Mg5YAg6 [P2/m], (0 0 1) surface plane, 14.2 Å film; r2SCAN; surface energy: 0.92 J/m²
Sr3MgIn [Cmcm], (0 0 1) surface plane, 8.7 Å film; HSE06 (remark: doubtful: it includes the strain energy of another functional's geometry); surface energy: 0.50 J/m²